CCSD(T)//ωB97X-D3(BJ) predicts that the gas-phase dissociative ionization e⁻ + SiH2F → SiHF + H⁺ + 2 e⁻ (remark: not checked against measurements) has a thermodynamic threshold (T = 0 K) of 16.05 eV.

DFT-r2SCAN predicts that wurtzite AlN with Mg on 8.33% of the cation sites and Hf on 8.33% of the cation sites ((0001) film at -1% biaxial strain, one quasi-random Al40Mg4Hf4N48 cell) (remark: not checked against measurements) has an ε⊥(0) relative to c at fixed strain of 8.20 and an ε33^S (static) of 10.50.

ωB97M-V//ωB97X-D3(BJ) gives gaseous Sn(CH2SiMe3)Cl3 (name: trichloro(trimethylsilylmethyl)tin) (remark: not checked against measurements) a vertical ionization potential of 10.41 eV, an electron affinity at the fixed neutral geometry of 0.21 eV, an adiabatic EA of 1.77 eV and a first VDE of the corresponding monoanion of 3.35 eV.

vdW-DF2 gives CH3COOH on the clean Mo(110) surface (adsorbed as the whole molecule, 0.89 per square nanometre) (remark: the same calculation in r2SCAN+rVV10 missed its lab check) an Ead (negative values indicate attraction to the surface) of -1.20 eV.

ωB97M-V/C-PCM//B3LYP-D4 predicts that Ge–Ge bond scission in the Ge model cluster GeH(GeH3)(OH)–GeH3 by F⁻(aq) (adduct-free direct pathway, 1 M etchant, 3 added explicit waters) (remark: this method missed its lab check) has a complexation free energy at 25 °C (reactant complex minus separated reactants) of 30.8 kJ mol⁻¹, a G(TS1) − G(separated reactants) for Ge-F formation and Ge-Ge cleavage at 25 °C of 103.0 kJ mol⁻¹, a ΔG(INT) relative to isolated reactants (bond cleaved, new group on central atom, T = 25 °C) of 99.6 kJ mol⁻¹, a free energy of the hydrogen-transfer transition state TS2 with respect to the isolated reactants at 25 °C of 115.1 kJ mol⁻¹ and a relative free energy of the product complex (PC) at 25 °C, with the sum of the isolated reactants set to zero of 31.7 kJ mol⁻¹.

r2SCAN+rVV10//rev-vdW-DF2 gives Al(CH3)3(ads) → Al(CH3)2(ads) + CH3(ads) on mixed-terminated (Al/Sc) Al3Sc(111) (remark: this method puts whole depositions too far uphill) an energy of reaction with all species adsorbed separately of -0.42 eV.

PBEsol on rescaled r2SCAN geometries gives a free-standing (11-20) nanofilm (thickness 1.17 nm) of hexagonal TaN (tantalum(III) nitride) [P-6m2] (8-layer slab at 300 K, current in the [1-100] direction) (remark: not checked against measurements; functionals differ widely on its moments) a ballistic conductance per unit width for a Fermi level shift of -0.2 eV of 4.29 G₀/nm, a ballistic conductance per unit width for a Fermi level shift of -0.1 eV of 4.25 G₀/nm, a ballistic conductance per unit width for a Fermi level shift of +0.1 eV of 4.23 G₀/nm and a ballistic conductance per unit width for a Fermi level shift of +0.2 eV of 4.15 G₀/nm.

rev-vdW-DF2 predicts that surface-bound C2H5 on the Al-terminated (001) plane of theta-phase CuAl2 (1.46 nm² of surface per periodic cell) (remark: the surface itself rearranges) has a WF at 4.1 per nm² of 4.16 eV, an adsorbate Bader charge, averaged over the adlayer, at 4.1 adsorbates/nm² of -0.70 e, a WF at 4.8 per nm² of 4.11 eV, an adsorbate Bader charge, averaged over the adlayer, at 4.8 adsorbates/nm² of -0.69 e, a WF at 5.5 per nm² of 4.13 eV and an adsorbate Bader charge, averaged over the adlayer, at 5.5 adsorbates/nm² of -0.69 e.